Crystal, Symmetry, Theory, Formation energy [eV per atom]
InGa2N3, Cmc21, r2SCAN+rVV10, -0.52
CaBe2As2, P-3m1, r²SCAN, -0.76
cubic Sc6Os7Al16, #225, r²SCAN, -0.66
hexagonal Hf3RhC2, #194, r²SCAN, -0.86
monoclinic Sn(SeO3)2, #14, r2SCAN+rVV10, -1.19
monoclinic W2N3, #8, r²SCAN, -0.56
tetragonal Ni2N, #123, r²SCAN, 0.09
Sn4GeTe4Se, R3m, r2SCAN+rVV10, -0.25
monoclinic Ta2NbTe6, #12, r2SCAN+rVV10, -0.47
Hf5Sb4, I4/m, r²SCAN, -0.49
trigonal AlGeTe3, #162, r2SCAN+rVV10, -0.29
hexagonal Ti6ZnIn, #187, r²SCAN, -0.12